Compound	Symmetry	Case	Theory	Remark	Result
triclinic C6H6Cl6FeO9Ru2	P-1	at a pressure of 1 GPa	DD-RSH-CAM	-	largest local spin magnetic moment μ_spin 3.663 μB
orthorhombic MnMoAs2	Pmn21	up-up-down-down spin configuration	N12	-	largest local spin magnetic moment μ_spin 2.154 μB; E − E(FM start) 149.9 meV per Mn atom
rhombohedral PdFeO2	R-3m	-	AM05	doubtful: the result may owe much to the strain of another method's geometry	largest local spin magnetic moment μ_spin 1.262 μB
CrIBr2	C2	spins alternating (100) planes	DFT-LDA	-	largest local spin magnetic moment μ_spin 3.237 μB
Ba3Mn2S6	I4/mmm	spins alternating (110) planes	HSE06 hybrid DFT	-	largest local spin magnetic moment μ_spin 3.805 μB
GaGdO3	Cmcm	-	DFT (PBEsol)	-	largest local spin magnetic moment μ_spin 6.786 μB
triclinic CuFeBr2I2	P1	+2% biaxial strain in (001), no Poisson relaxation	r²SCAN+rVV10	-	largest local spin magnetic moment μ_spin 3.723 μB; energy difference ΔE with respect to the unstrained lattice 1.980 meV/atom; mean in-plane normal stress in the tension-positive convention 0.472 GPa
tetragonal BaSmFe2O5	P4/mmm	-	r2SCAN meta-GGA	-	largest local spin magnetic moment μ_spin 5.014 μB
triclinic Mg2MnTeO6	P1	uud state	DFT (PBEsol)	-	largest local spin magnetic moment μ_spin 4.352 μB; E − E(FM start) -24.21 meV per Mn atom
triclinic Ca2MnN3	P-1	-	HSE06 hybrid DFT	-	largest local spin magnetic moment μ_spin 1.560 μB
CuSnO2	C2/m	-	vdW-DF-cx	-	largest local spin magnetic moment μ_spin 0.469 μB
tetragonal Fe6Ga2N	P4/mmm	+2.4% biaxial strain in (001), no Poisson relaxation	HSE06 hybrid DFT	-	largest local spin magnetic moment μ_spin 2.898 μB
MnBiO4	I41/amd	spins 90° spiral	DFT-LDA	-	largest local spin magnetic moment μ_spin 1.568 μB; E − E(FM start) 2.994 meV per Mn atom
tetragonal UAuSb2	P4/nmm	+3% biaxial strain in (001), no Poisson relaxation	HSE06 hybrid DFT	doubtful: the result may have an error that comes from the set-up or the analysis	largest local spin magnetic moment μ_spin 2.326 μB
tetragonal Li2MnCl4	I-42m	under biaxial strain of +1.6% in the (001) plane	r2SCAN meta-GGA	-	largest local spin magnetic moment μ_spin 4.277 μB
rhombohedral FeCuO3	R-3	-	rVV10+U	doubtful	largest local spin magnetic moment μ_spin 3.814 μB
ScAgCu2F8	I-4	+2.4% biaxial strain in the (001) plane	DFT (PBEsol)	-	largest local spin magnetic moment μ_spin 0.668 μB; energy difference ΔE with respect to the unstrained lattice 7.161 meV/atom; mean in-plane normal stress in the tension-positive convention 3.921 GPa
SnTaVS6	P-31m	-	HSE06+D3(BJ)	not the ground state	largest local spin magnetic moment μ_spin 1.554 μB
rhombohedral SrFeBi2O6	R3	uniaxially strained by +2% along [0001]	MS1	-	largest local spin magnetic moment μ_spin 4.046 μB
La6IrO12	R-3	+3% biaxial strain in the (0001) plane	PBEsol+SOC	-	largest local spin magnetic moment μ_spin 1.309 μB; largest absolute orbital contribution to an atom's magnetic moment 0.115 μB
Am2O2BrCl	P4mm	+3% biaxial strain in the (100) plane	DFT (PBEsol)	-	largest local spin magnetic moment μ_spin 6.037 μB; energy difference ΔE with respect to the unstrained lattice 9.105 meV/atom; mean in-plane normal stress in the tension-positive convention 2.784 GPa
tetragonal Hf2Ru3N5	I4/mmm	-	DFT-LDA	doubtful: the result may have an error that comes from the set-up or the analysis	largest local spin magnetic moment μ_spin 0.654 μB
tetragonal NaLi2MoO4	I-4	-	r2SCAN meta-GGA	-	largest local spin magnetic moment μ_spin 0.708 μB; median photon energy of the optical transitions 7.462 eV; energy difference ΔE with respect to the I-42m ordered configuration 26.12 meV/atom
Sr2UCu2S5	C2/m	-	DFT (PBEsol)	-	largest local spin magnetic moment μ_spin 1.948 μB